DFT results

rhombohedral Al1 Cd1 Sb1 Te1 in R3m / r2SCAN with independent particles and HSE06's gap / difference in optical absorption threshold between polarizations 0.18 eV / high-frequency dielectric constant ε∞ in the independent-particle approximation 8.54 / photovoltaic efficiency limit for an absorber thickness of 500 nm 19.6 % / absorption coefficient at 589 nm 1.02 per μm
wurtzite indium phosphide in P63mc / r2SCAN+rVV10 / density 4.75 g/cm³ / energy above the lowest-energy combination of other phases -247 meV per atom / cohesive energy Ec 3.44 eV/atom; vs observed: InP (F-43m): cohesive energy 3.48 eV per atom; InP (zincblende, F-43m): density 4.8 g/cm³
tetragonal As4 Hg2 Si1 Sn1 in I-4 / r2SCAN (remark: without scattering by electrons) / r2SCAN phonon thermal conductivity in the a direction at 300 K from Boltzmann transport theory 0.89 W/mK / κph(300 K) parallel to b from the Peierls–Boltzmann equation at the r²SCAN level 0.89 W/mK / c-axis κ_lat at 300 K from first-principles Boltzmann transport (r²SCAN) 0.83 W/mK / average lattice thermal conductivity κL at 300 K without isotope scattering (Boltzmann transport equation, r2SCAN) 0.88 W/mK / largest eigenvalue of κ_lat (r2SCAN, phonon BTE, T = 300 K) 0.89 W/mK
BaInGeH in P3m1 / r2SCAN / volume 24 Å³/atom
monoclinic La3 O10 Re2 in C2/m / r2SCAN / magnetic moment per atom 0.0 μB per atom
rhombohedral Au1 In1 Se2 in R-3m / HSE06 / calculated direct band gap 1.04 eV
B1 calcium polonide / r2SCAN / largest eigenvalue of κ_lat (r2SCAN, phonon BTE, T = 300 K) 8.04 W/mK / fraction of bulk lattice thermal conductivity retained at a grain size of 50 nm at 300 K (r2SCAN) 41.9 %
tetragonal Na1 O6 Rb1 Ta2 in P4/mmm / r2SCAN+rVV10 / volume 13 Å³/atom